DFT results

At the DFT (PBEsol) level, Zr4NiGa(100) surface (I422, tetragonal) (film thickness 13.3 Å) shows an electronic DOS in a window of about ±0.2 eV centered on the Fermi energy of 1.206 states/eV per atom. According to LDA+SOC, a (110) film of Ti2MoAl (about 14 Å thick, with W for the outermost Ti) has an electronic DOS in a window of about ±0.2 eV centered on the Fermi energy of 0.658 states/eV per atom. According to HSE12s, Ti2NbIn(001) surface (Cmcm, orthorhombic) (film thickness 9.4 Å) has an electronic DOS in a window of about ±0.2 eV centered on the Fermi energy of 0.961 states/eV per atom. According to DFT (PBEsol), IrBi2(001) surface (C2/m, monoclinic) (film thickness 11.4 Å) has an electronic DOS in a window of about ±0.2 eV centered on the Fermi energy of 0.533 states/eV per atom. According to AM05, BaPtGa(001) surface (P213, cubic) (film thickness 13.6 Å) has an electronic DOS in a window of about ±0.2 eV centered on the Fermi energy of 0.580 states/eV per atom. At the DFT-LDA level, CrIrGa2(110) surface (Fm-3m, cubic) (film thickness 4.3 Å) shows an electronic DOS in a window of about ±0.2 eV centered on the Fermi energy of 0.669 states/eV per atom, a spin polarization near the Fermi level of 14.76 % and a largest local spin magnetic moment μ_spin of 3.427 Bohr magnetons. According to r2SCAN meta-GGA, Cs2NbCl4I2(100) surface (I4/mmm, tetragonal) (film thickness 15.4 Å) has an electronic DOS in a window of about ±0.2 eV centered on the Fermi energy of 1.132 states/eV per atom. At the DFT (PBEsol) level, PuCu2Si2(100) surface (I4/mmm, tetragonal) (film thickness 3.9 Å) (remark: not the ground state) shows an electronic DOS in a window of about ±0.2 eV centered on the Fermi energy of 2.049 states/eV per atom, a spin polarization near the Fermi level of 79.08 % and a largest local spin magnetic moment μ_spin of 5.000 Bohr magnetons. At the GAM level, MgSc5Se6(010) surface (C2/m, monoclinic) (film thickness 11.5 Å) shows an electronic DOS in a window of about ±0.2 eV centered on the Fermi energy of 0.620 states/eV per atom. At the HSE06 hybrid DFT level, Co4Pt3Pd2Ni(110) surface (P4/mmm, tetragonal) (film thickness 5.6 Å) (remark: doubtful: the cells may be in different spin or electronic states, so their differences needn't come from the stated change) shows an electronic DOS in a window of about ±0.2 eV centered on the Fermi energy of 0.342 states/eV per atom, a spin polarization near the Fermi level of -27.06 % and a largest local spin magnetic moment μ_spin of 2.554 Bohr magnetons. At the optB88-vdW level, Ta2Ru3Al(101) surface (P4/mmm, tetragonal) (film thickness 11.8 Å) shows an electronic DOS in a window of about ±0.2 eV centered on the Fermi energy of 0.601 states/eV per atom. According to DFT-LDA, Ca2Zn3Ge(110) surface (Pmc21, orthorhombic) (film thickness 7.6 Å) has an electronic DOS in a window of about ±0.2 eV centered on the Fermi energy of 0.592 states/eV per atom. According to DFT (PBEsol), Ti2BN(100) surface (Cmcm, orthorhombic) (film thickness 4.7 Å) has an electronic DOS in a window of about ±0.2 eV centered on the Fermi energy of 0.726 states/eV per atom. According to HSE06 hybrid DFT, TiAs2-type HfSb2(010) surface (film thickness 18.7 Å) has an electronic DOS in a window of about ±0.2 eV centered on the Fermi energy of 0.397 states/eV per atom. At the DFT-LDA level, a (110) surface slab of WRh8 (t_film ≈ 11 Å, surface ∥ parent {100}_cubic) shows an electronic DOS in a window of about ±0.2 eV centered on the Fermi energy of 1.178 states/eV per atom. According to HSE06 hybrid DFT, Ta4Mo(0001) surface (R-3m, rhombohedral) (film thickness 4.7 Å) has an electronic DOS in a window of about ±0.2 eV centered on the Fermi energy of 0.738 states/eV per atom. According to r2SCAN meta-GGA, Ag2CuIn4(001) surface (C2/m, monoclinic) (film thickness 10.5 Å) (remark: doubtful) has an electronic DOS in a window of about ±0.2 eV centered on the Fermi energy of 0.406 states/eV per atom. According to r2SCAN meta-GGA, LiMoOsAl(110) surface (F-43m, cubic) (film thickness 6.4 Å) has an electronic DOS in a window of about ±0.2 eV centered on the Fermi energy of 0.831 states/eV per atom. According to r2SCAN meta-GGA, ordered Mg0.8Zn0.2Ag(110) surface (P4/mmm, tetragonal) (film thickness 9.2 Å) (remark: doubtful) has an electronic DOS in a window of about ±0.2 eV centered on the Fermi energy of 0.343 states/eV per atom. According to DFT-LDA, TaAs2(101) surface (I4/mmm, tetragonal) (film thickness 9.5 Å) (remark: doubtful) has an electronic DOS in a window of about ±0.2 eV centered on the Fermi energy of 0.465 states/eV per atom. At the r2SCAN meta-GGA level, a (001) surface slab of Fe3Pt2 (~9 Å thick ({100} of the parent cubic lattice), outermost Fe replaced by Mn) shows an electronic DOS in a window of about ±0.2 eV centered on the Fermi energy of 0.590 states/eV per atom, a spin polarization near the Fermi level of -42.14 % and a largest local spin magnetic moment μ_spin of 4.125 Bohr magnetons. At the HSE06 hybrid DFT level, Sr3AuIn3Ge2(10-10) surface (P-62m, hexagonal) (film thickness 19.6 Å) shows an electronic DOS in a window of about ±0.2 eV centered on the Fermi energy of 0.265 states/eV per atom. At the HSE06 hybrid DFT level, BaRhCu2(11-20) surface (R3m, rhombohedral) (film thickness 8.6 Å) shows an electronic DOS in a window of about ±0.2 eV centered on the Fermi energy of 0.372 states/eV per atom. According to vdW-DF-C09, Rh4NiSi2(0001) surface (R-3m, rhombohedral) (film thickness 13.1 Å) has an electronic DOS in a window of about ±0.2 eV centered on the Fermi energy of 0.946 states/eV per atom, a spin polarization near the Fermi level of -19.36 % and a largest local spin magnetic moment μ_spin of 0.368 Bohr magnetons.